DFT results

With DFT-r2SCAN, we obtain for B diffusion along the coincidence interface of Ru(0001) with β-Si3N4(0001) (matched at 25:3 surface cells, rotated by 30°, Si3N4 strained by 2.6% and 2.6%) (remark: this method missed its lab check; an idealized interface) a boron interstitial migration energy in the [2$\bar{1}$$\bar{1}$0] direction of 1.91 eV and a boron interstitial migration energy in the [01$\bar{1}$0] direction of 1.91 eV.

Calculations on B transport along the coincidence interface of Cu(111) with Ru(0001) (matched at 13:12 surface cells, rotated by 16.1°, Ru strained by -2.7% and -2.7%) with DFT-r2SCAN (remark: this method missed its lab check; an idealized interface) yield a boron interstitial migration energy in the [$\bar{1}$01] direction of 0.81 eV and a boron interstitial migration energy in the [1$\bar{2}$1] direction of 0.81 eV.